LaYGa2O6 (space group P4/mmm) was studied in SevenNet-0 (machine-learned potential), where its compression modulus equals 180 GPa.
wurtzite SiGe (space group P63mc) was studied in AM05, where its compression modulus equals 80 GPa.
Ga₃As₂Sb (space group I4̄m2) was studied in RPBE, where its compression modulus equals 51 GPa.
Within SevenNet-0 (machine-learned potential), half-Heusler NiHfSi is found to have a compression modulus of 152 GPa.
Within PET-OMat-S (machine-learned potential), Zr₂InYN₄ (space group Cmmm) is found to have a compression modulus of 190 GPa.
Hf₂SrPbO₆ (space group Fm3̄m) was studied in MACE-MPA-0 (machine-learned potential), where its compression modulus equals 171 GPa.
CoMnAs₄ (space group P2/m) was studied in SevenNet-0 (machine-learned potential), where its compression modulus equals 138 GPa.
Within r²SCAN, CeSn3 (space group Pm-3m) is found to have a compression modulus of 68 GPa. In the lab, it shows a bulk modulus of 55 GPa.
Within PET-MAD-S 1.6 (machine-learned potential), K₄AsF (space group R3̄m) is found to have a compression modulus of 19 GPa.
Within GGA-PBE, Pd₂GeSi (space group P4/mmm) is found to have a compression modulus of 138 GPa.
Within SevenNet-0 (machine-learned potential), BiMn₃Cu₃Sb₂ (space group P3m1) is found to have a compression modulus of 73 GPa.
Within SevenNet-0 (machine-learned potential), GeSn₅N₈ (space group Pm) is found to have a compression modulus of 101 GPa.
Within GGA-PBEsol, Al₂In₂P₃Sb (space group Pm) is found to have a compression modulus of 64 GPa.
Within PET-OMat-S (machine-learned potential), NbSi₃CGe₃ (space group R3m) is found to have a compression modulus of 79 GPa.
PbSiP₂ (space group P3m1) was studied in PET-MAD-S 1.6 (machine-learned potential), where its compression modulus equals 19 GPa.
Within GFN1-xTB (tight binding), Si₇Ge (space group P4̄3m) is found to have a compression modulus of 82 GPa.
Within SevenNet-0 (machine-learned potential), Na₂ClBr (space group R3̄m) (cell parameters taken from Ag₂ClBr) is found to have a compression modulus of 30 GPa.
Within GFN1-xTB (tight binding), PbSi₃C₄ (space group Amm2) is found to have a compression modulus of 176 GPa.
AlGa₃P₃Sb (space group Pmm2) was studied in GFN1-xTB (tight binding), where its compression modulus equals 67 GPa.
AuNaC₂N₂ (space group R3̄) was studied in MACE-MPA-0 (machine-learned potential), where its compression modulus equals 26 GPa.
Zn₂Nb (space group Fd3̄m) was studied in GGA-PBEsol, where its compression modulus equals 160 GPa.
Ni₃PtSiGe₃ (space group Pm) was studied in MACE-MPA-0 (machine-learned potential), where its compression modulus equals 132 GPa.
Ag₇Li (space group Fm3̄m) (cell parameters taken from LiPt₇) was studied in LDA, where its compression modulus equals 199 GPa.
Within GFN1-xTB (tight binding), In₂PAs (space group P3m1) is found to have a compression modulus of 60 GPa.